Simulation summary

crystal & space group & theory & remark & result \\
\hline
intermetallic VNiCuZn & P4mm & r2SCAN meta-GGA & The state that began with all its spins parallel has lost its moments, and lies 44 meV per spin above this order in r2SCAN, which is far less than parallel spins do in the model. So its spins don't follow the model, and none of these values can be relied on & spin-wave velocity v$_{sw}$ (maximum) 46 km/s \\
scandium iron arsenide (Sc$_6$FeAs$_2$) & P$\bar{6}$2m & r2SCAN with spin–orbit coupling & - & magnetocrystalline anisotropy K -0.19 MJ/m³; magneto-crystalline anisotropy energy E$_{MCA}$ -0.21 meV per magnetic atom \\